Calculated properties

Task: estimate the r2SCAN molecular dynamics result for one impact of a neutral 50 eV Ar atom on clean Cu(111) (75° off-normal incidence, aimed along a line 1.68 Å from one top-layer Cu atom and 0.98 Å from another, substrate temperature 0 K) (remark: the error in the total energy is over a tenth of the energy lost; one trajectory, not a mean).
Answer: E_kin(reflected Ar) 47.69 eV and Ar energy retention on reflection 95.4 %

Q: What does r2SCAN molecular dynamics give for one impact of a neutral 50 eV Ar atom on hydroxylated monoclinic HfO2(-111) with 2.3 terminal OH and 2.3 bridging OH per nm², after 3.1 exchanges per nm² of OH for Cl (along the surface normal, aiming point 0.1 Å from the uppermost Hf atom, trajectory missing O at the top by 1.87 Å and Hf 1.0 Å below the top by 0.10 Å, 0 K slab) (remark: not checked against measurements; the pseudopotentials make the closest collision's repulsion too high; the total energy wasn't well conserved; one trajectory, not a mean)?
A: The E_kin(reflected Ar) is 21.74 eV and the Ar energy retention on reflection is 43.5 %.